Simulation summary

crystal, symmetry, system, method, remark, "S (900 K, doping 1e+18 cm⁻³) [μV K⁻¹]", "S (900 K, doping 1e+19 cm⁻³) [μV K⁻¹]", "S (900 K, doping 1e+20 cm⁻³) [μV K⁻¹]", "S (900 K, doping 1e+21 cm⁻³) [μV K⁻¹]"
MgAgSb, F-43m, holes, r2SCAN with spin–orbit coupling, "The undoped crystal's own electrons and holes change the coefficient by 10 μV/K or more up to 10²¹ per cm³ at 300 K, up to 10²¹ at 600 K and up to 10²¹ at 900 K, and the second set's often at heavier doping and lower temperature too. Those values hang on the overlap, and on giving electrons and holes the same relaxation time. r2SCAN can close a real gap. HSE06 gives these bands no gap", 0, 0, 3, 23
Ga4SnSb2Te, I-42m, holes, r2SCAN with spin–orbit coupling, "The undoped crystal's own electrons and holes change the coefficient by 10 μV/K or more up to 10¹⁸ per cm³ at 600 K and up to 10¹⁹ at 900 K, and the second set's often at heavier doping and lower temperature too. Those values, of which some even have their sign reversed, hang on the gap, and on giving electrons and holes the same relaxation time. r2SCAN usually makes a gap too narrow. HSE06 gives these bands a gap of 0.63 eV", -133, 222, 191, 83
tetragonal dilithium cyanamide, #139, electrons, r2SCAN with spin–orbit coupling, -, -645, -447, -256, -96
monoclinic Y4Te3Se2S2, #12, electrons, r2SCAN with spin–orbit coupling, -, -704, -506, -311, -120
monoclinic HgC4N3H5Cl2, #11, electrons, HSE06 with spin–orbit coupling, -, -652, -454, -261, -98
rhombohedral hexalithium uranate, #166, electrons, r2SCAN with spin–orbit coupling, "The electrons are so heavy that they may hop rather than move in bands, which the calculation assumes", -810, -617, -418, -214
rhombohedral RbNdO2, #166, electrons, r2SCAN with spin–orbit coupling, -, -677, -479, -284, -115
monoclinic Cu2CdSiTeS3, #8, holes, r2SCAN with spin–orbit coupling, "The undoped crystal's own electrons and holes change the coefficient by 10 μV/K or more up to 10¹⁸ per cm³ at 900 K, and the second set's often at heavier doping and lower temperature too. Those values hang on the gap, and on giving electrons and holes the same relaxation time. r2SCAN usually makes a gap too narrow. HSE06 gives these bands a gap of 1.70 eV", 623, 558, 363, 175